Simulation summary

PET-OMat-S (machine-learned potential) gives Mg8PdAu2 [Immm] a Voigt–Reuss–Hill shear modulus of 24.48 GPa, a VRH Young's modulus of 64.49 GPa, a Poisson's ratio (Voigt–Reuss–Hill average) of 0.317, a longitudinal sound speed in the polycrystalline material of 4.118 km/s, a S-wave velocity of the polycrystalline material of 2.130 km/s and a θD from the mean sound velocity of 264.0 K.

SevenNet-l3i5 (machine-learned potential) predicts that LaZnSi [P63/mmc] has a Voigt–Reuss–Hill shear modulus of 30.20 GPa, a VRH Young's modulus of 79.27 GPa, a C11 of 122.5 GPa, a C12 of 53.83 GPa, a C13 of 52.49 GPa and a C33 of 83.95 GPa.

MACE-MPA-0 (machine-learned potential) gives AgAuHgO4 [P-1] a Voigt–Reuss–Hill shear modulus of 28.46 GPa, a VRH Young's modulus of 76.50 GPa, an ω_max(Γ) of the simulation cell of 563.8 cm-1, a ΔH_mix relative to Ag2HgO4 (I41/a) and Au2HgO4 (I41/a) of -3.387 meV per atom, a Poisson's ratio (Voigt–Reuss–Hill average) of 0.344 and a longitudinal sound speed in the polycrystalline material of 3.498 km/s.

PBEsol predicts that LuTlPo2 [R-3m] has a Voigt–Reuss–Hill shear modulus of 20.19 GPa, a VRH Young's modulus of 50.72 GPa, a C11 of 59.44 GPa, a C12 of 16.92 GPa and a C13 of 25.75 GPa.

PET-OMat-S (machine-learned potential) gives CoRh3Cu4Al8 [Imm2] a Voigt–Reuss–Hill shear modulus of 79.49 GPa, a VRH Young's modulus of 202.3 GPa, an ω_max(Γ) of the simulation cell of 493.7 cm-1, a ΔH_mix relative to RhCuAl2 (Cmme) and CoCuAl2 (Cmme) of 3.207 meV per atom, a Poisson's ratio (Voigt–Reuss–Hill average) of 0.273 and a longitudinal sound speed in the polycrystalline material of 6.236 km/s.

PET-OMat-S (machine-learned potential) gives ordered In0.2Ga0.8As0.2Sb0.8 [R3m] a Voigt–Reuss–Hill shear modulus of 25.68 GPa, a VRH Young's modulus of 64.43 GPa, a C11 of 80.14 GPa, a C12 of 26.26 GPa, a C13 of 22.57 GPa and a C33 of 90.94 GPa.

MACE-MPA-0 (machine-learned potential) predicts that CrRu5 [Amm2] has a Voigt–Reuss–Hill shear modulus of 175.7 GPa, a VRH Young's modulus of 445.8 GPa, a Poisson's ratio (Voigt–Reuss–Hill average) of 0.269, a longitudinal sound speed in the polycrystalline material of 7.005 km/s, a S-wave velocity of the polycrystalline material of 3.940 km/s and a θD from the mean sound velocity of 546.4 K.

PET-MAD-S 1.6+D3(BJ) (machine-learned potential) predicts that CdAt2 [R-3m] has a Voigt–Reuss–Hill shear modulus of 8.82 GPa, a VRH Young's modulus of 22.79 GPa, a C11 of 34.42 GPa, a C12 of 15.14 GPa, a C13 of 10.41 GPa and a C33 of 26.33 GPa.